formula, case, method, remark, result
unsupported (100) nanosheet comprising 6 cationic layers of orthorhombic Pca21-Hf0.5Zr0.5O2, "polar axis c, Hf and Zr in alternate planes, with 2 H2O taken up on each face per 26 Å² cell", HSE06 on r2SCAN+rVV10 geometries, not checked against measurements, relative energy ΔE taking the bulk m-phase (P21/c) and isolated H2O at 0 K as zero 72.7 meV per cation; bulk energy of the parent phase with respect to monoclinic P21/c bulk 66.5 meV per cation
a free-standing (100) film of 6 cation layers cut from antipolar orthorhombic (Pbca) ZrO2, "indexed on a 10.1 × 5.3 × 5.1 Å cell, with 4 H2O taken up on each face per 27 Å² cell", one-shot HSE06 on r2SCAN+rVV10 orbitals and geometries, not checked against measurements, relative energy ΔE taking the bulk m-phase (P21/c) and isolated H2O at 0 K as zero -121.0 meV per cation; bulk energy of the parent phase with respect to monoclinic P21/c bulk 54.5 meV per cation
isolated slab with 8 metal-atom layers built from bulk P21/c HfO2 in the (011) orientation, with 3 H2O taken up on each face per 37 Å² cell, PBEsol on r2SCAN+rVV10 geometries, not checked against measurements, relative energy ΔE taking the bulk m-phase (P21/c) and isolated H2O at 0 K as zero -76.5 meV per cation